Simulation summary

| Formula | System | Theory | Remark | E_TS − E_IS, with the adsorbed reactant as initial state [eV] |
|---|---|---|---|---|
| the reaction CH3NH* → CH3N* + H* on Mo(110) | - | optB88-vdW//rev-vdW-DF2 | the same calculation in rev-vdW-DF2 missed its lab check | 0.44 |
| reaction Ru(PhEt)(chd)* → Ru(cyclo[CH2CHCHCHCHCH])(PhEt)* + H* on Ru(0001) precovered with 7.5 NH per nm² | 1.59 nm² cell, PhEt: ethylbenzene, chd: 1,3-cyclohexadiene | rev-vdW-DF2 | this method missed its lab check on clean surfaces' barriers | 0.82 |
| CH3C(CH)OH* → CH3C(C)OH* + H* on Ir(111) | - | RPBE//rev-vdW-DF2 | the top lies below the separated reactants or products | -0.01 |